DFT results

MgRuSi (space group P4/nmm) was studied in r2SCAN, where its absorption of a small sphere in water (400 to 700 nm) equals 19 μm²/μm³ and its absorption of a small sphere in water (700 to 1350 nm) equals 4.4 μm²/μm³.

CoCe2K2O6 (space group C2/m) was studied in r2SCAN+U shifted to the HSE06 gap, where its onset of direct absorption at 1 per μm equals 3.68 eV, its computed onset above band gap equals 0.18 eV, its onset of direct absorption at 10 per μm equals 4.36 eV, its direct absorption at 589 nm equals 0.00 per μm and its efficiency of an ideal solar cell 0.5 μm thick by direct absorption equals 0.5 %.

Within r2SCAN, BiGaPt2Ti2 (space group I-42d) is found to have a nearest neighbours (Ti–Pt) of 2.54 Å, a nearest neighbours (Pt–Ga) of 2.60 Å and a nearest neighbours (Pt–Bi) of 2.74 Å.

La2Cu2Sn3 (space group Cmcm) was studied in r2SCAN, where its elastic constant (C11) equals 130 GPa, its elastic constant (C12) equals 40.7 GPa, its elastic constant (C13) equals 57.2 GPa, its elastic constant (C22) equals 137 GPa, its elastic constant (C23) equals 35.9 GPa and its elastic constant (C33) equals 121 GPa.

Within r2SCAN, SnPtRhSc (space group I-4m2) is found to have a shear modulus of 65.5 GPa, a Young's modulus of 174 GPa, a Poisson ratio of 0.33, a density of 11.4 g/cm³, a hydrostatic bulk modulus of 168 GPa and a universal anisotropy index of 0.62.

C20H18N4NiO6 (space group P-1) was studied in r2SCAN+rVV10, where its net magnetic moment equals 0.04 μB per atom.

Within r2SCAN, Zn2Cu3La2 (space group Cmcm) is found to have a mean Bader charge (La) of 1.37 e, a mean Bader charge (Cu) of -0.73 e and a mean Bader charge (Zn) of -0.28 e.

Within r2SCAN, the 193Ir Mössbauer spectrum of InIr2Ti2 (space group P4/mbm) is found to have an isomer shift against Ir metal (Ir) of 1.42 mm/s.

Within r2SCAN, RuNiMg2Sb2 (space group Ibam) is found to have a quadrupole coupling size (Ni) of 5.39 MHz, a highest NQR line (Ni) of 3.02 MHz, a field gradient Vzz (Ru) of 2.97 ×10²¹ V/m², a field gradient's asymmetry (Ru) of 0.87, a quadrupole coupling size (Ru) of 33.1 MHz and a highest NQR line (Ru) of 8.93 MHz.

Within r2SCAN, Mo2MgCaO8 (space group I-4m2) is found to have an energy above hull of 102 meV/atom, a cohesive energy of 5.67 eV/atom and a density of 3.88 g/cm³.

NaAgGeF6 (space group P-31c) was studied in r2SCAN shifted to the HSE06 gap, where its onset of direct absorption at 1 per μm equals 5.16 eV, its computed onset above band gap equals 0.58 eV, its onset of direct absorption at 10 per μm equals 7.61 eV, its direct absorption at 589 nm equals 0.00 per μm and its efficiency of an ideal solar cell 0.5 μm thick by direct absorption equals 0.0 %.

Bi5Au2Ca4 (space group P2/m) was studied in r2SCAN+rVV10, where its interband ε2 (0.5 eV) equals 41, its interband ε2 (0.75 eV) equals 36, its interband ε2 (1 eV) equals 26, its interband ε2 (1.25 eV) equals 23, its interband ε2 (1.5 eV) equals 20 and its interband ε2 (2 eV) equals 12.

Within r2SCAN, CuPd5Ni2 (space group I4/mmm) is found to have a computed band gap of 0.00 eV.

KVO2F2 (space group P21/m) was studied in HSE06, where its computed least direct gap equals 3.88 eV and its computed band gap with spin-orbit coupling equals 3.54 eV.

IrYB4 (space group Cmmm) was studied in r2SCAN, where its bulk modulus equals 236 GPa.

Within r2SCAN, In3RhMg3Ge2 (space group P-62m) is found to have a field gradient Vzz (In) of 6.84 ×10²¹ V/m², a field gradient's asymmetry (In) of 0.71, a quadrupole coupling size (In) of 128 MHz and a highest NQR line (In) of 20.4 MHz.

AuRh3Ge4 (space group Pm) was studied in r2SCAN, where its electrons per atom (filled shells, Ge 4p) equals 2.6 and its band centre from the Fermi level (filled shells, Ge 4p) equals -4.01 eV.

ordered CuGa0.5Al0.5Te2 (space group I-42m) was studied in r2SCAN+rVV10, where its electrons per atom (filled shells, Cu 3d) equals 9.8, its band centre from the valence band top (filled shells, Cu 3d) equals -2.36 eV, its electrons per atom (filled shells, Ga 4s) equals 1.2, its band centre from the valence band top (filled shells, Ga 4s) equals -7.52 eV, its electrons per atom (filled shells, Ga 4p) equals 1.9 and its electrons per atom (filled shells, Al 3p) equals 1.8.

WMnYRbO6 (space group P2_1) was studied in HSE06, where its computed band gap equals 3.42 eV.

Within r2SCAN, InRhNiHf (space group F-43m) is found to have a states at Fermi level with spin-orbit coupling of 0.47 per eV per atom.

Within r2SCAN, In2Pt2Rh4B (space group I4/mmm) is found to have an absorption of a small sphere in water (400 to 700 nm) of 15 μm²/μm³ and an absorption of a small sphere in water (700 to 1350 nm) of 4.0 μm²/μm³.

Within r2SCAN, ZrCu3Se4 (space group Amm2) is found to have a unscreened plasma energy of free electrons of 2.68 eV, a least unscreened plasma energy over polarisations of 2.53 eV, a lowest plasmon of 18.09 eV, a sunlight absorbed by an opaque piece of 64 %, a daylight through a 10 nm film of 37 % and a width of hyperbolic range of 0.00 eV.

Within HSE06, YbCN3H3 (space group P6_3/m) is found to have a computed least direct gap of 1.71 eV, a computed band gap with spin-orbit coupling of 1.03 eV and a computed least direct gap with spin-orbit coupling of 1.09 eV.

Ta2V4Ga3C3 (space group C2/c) was studied in r2SCAN, where its formation energy equals -0.58 eV per atom.